Computed values

With PET-MAD-S 1.6 (machine-learned potential), we obtain for orthorhombic NH$_4$At (Imm2) a volume per atom of 18 A^3/atom.

With MACE-MPA-0 (machine-learned potential), we obtain for rhombohedral CdInAsS (R3m) a volume per atom of 28 A^3/atom.

With DFT-r2SCAN, we obtain for tetragonal NbRuSi (I4mm) a volume per atom of 14 A^3/atom.

Calculations on tetragonal Na$_2$CdSnS$_4$ (I$\bar{4}$) with OFR2 yield a volume per atom of 26 A^3/atom.

Calculations on LaZr3N4 (Pm-3m) with PET-OMAD-S (machine-learned potential) yield a volume per atom of 13 A^3/atom.

Calculations on monoclinic ordered Sn$_{0.4}$Si$_{0.6}$ (C2/m) with DFT-r2SCAN yield a volume per atom of 25 A^3/atom.

Calculations on rhombohedral Ga$_6$BAs$_7$ (R3m) with GFN1-xTB (tight binding) yield a volume per atom of 22 A^3/atom.

Calculations on monoclinic Sc$_6$NiRu$_2$Ir$_3$ (C2/m) with DFT-r2SCAN yield a volume per atom of 16 A^3/atom.

Calculations on orthorhombic In$_3$PAsBi (Imm2) with optB88-vdW yield a volume per atom of 32 A^3/atom.

With DFT-r2SCAN, we obtain for orthorhombic Au$_3$In$_4$ (Cmmm) a volume per atom of 23 A^3/atom.

With DFT-HSE06, we obtain for tetragonal B$_2$NP (P$\bar{4}$m2) (pressure: 2 GPa) a volume per atom of 9 A^3/atom.

Calculations on Pt2PdZn4 (I4/mmm) with PET-OMAD-S (machine-learned potential) yield a volume per atom of 15 A^3/atom.